Calculated properties

Q: What does r2SCAN+SOC give for the (100) Au3SnSb2 surface [I4/mmm, no. 139] (8.0 Å slab) (remark: doubtful)?
A: The average DOS within approximately ±0.2 eV of the Fermi level is 0.439 states/eV per atom.

Task: estimate the DFT-r2SCAN result for the (010) La6GeSe5 surface [C2/m, no. 12] (12.8 Å slab).
Answer: average DOS within approximately ±0.2 eV of the Fermi level 0.555 states/eV per atom

Task: estimate the DFT-r2SCAN result for the (001) YPo surface [Fm-3m, no. 225] (9.4 Å slab).
Answer: average DOS within approximately ±0.2 eV of the Fermi level 0.542 states/eV per atom

Task: estimate the DFT-PBEsol result for the (001) Fe2Pd8Al surface [C2/m, no. 12] (5.8 Å slab).
Answer: average DOS within approximately ±0.2 eV of the Fermi level 0.837 states/eV per atom, electron spin polarization in an energy window around EF -38.14 % and largest local magnetic moment (spin contribution) 3.358 Bohr magnetons

Q: What does DFT-PBEsol give for PtAs [P63/mmc]?
A: The average DOS within approximately ±0.2 eV of the Fermi level is 0.475 states/eV per atom and the average electron speed at the Fermi level is 6.839 10⁵ m/s.

Task: estimate the DFT-PBEsol result for the (11-20) FeIr2Pd surface [R-3m, no. 166] (6.7 Å slab).
Answer: average DOS within approximately ±0.2 eV of the Fermi level 1.347 states/eV per atom, electron spin polarization in an energy window around EF 6.62 % and largest local magnetic moment (spin contribution) 2.843 Bohr magnetons

Task: estimate the DFT-PBEsol result for the (10-10) surface of TaNbN2 [P-62m] (5.9 Å film) (remark: doubtful).
Answer: average DOS within approximately ±0.2 eV of the Fermi level 0.623 states/eV per atom

Task: estimate the DFT (LDA) result for Mg2Zr2Zn [I4/mmm, no. 139].
Answer: average DOS within approximately ±0.2 eV of the Fermi level 0.709 states/eV per atom

Q: What does DFT-HSE06 give for a slab cut parallel to the (001) plane of CoNi2 (roughly 12 Å in thickness, a {111} face of the cubic parent, outermost nickel substituted with copper)?
A: The average DOS within approximately ±0.2 eV of the Fermi level is 0.256 states/eV per atom, the electron spin polarization in an energy window around EF is -9.96 % and the largest local magnetic moment (spin contribution) is 2.164 Bohr magnetons.

Q: What does DFT-r2SCAN give for the (100) surface of LaNiAs2 [P4/nmm] (5.9 Å film)?
A: The average DOS within approximately ±0.2 eV of the Fermi level is 0.811 states/eV per atom.

Task: estimate the DFT-r2SCAN result for the (001) RhAu8 surface [I4/mmm, no. 139] (6.1 Å slab).
Answer: average DOS within approximately ±0.2 eV of the Fermi level 0.550 states/eV per atom

Q: What does DFT-PBEsol give for the (100) Hf2Ir surface [I4/mmm, no. 139] (4.9 Å slab)?
A: The average DOS within approximately ±0.2 eV of the Fermi level is 1.112 states/eV per atom.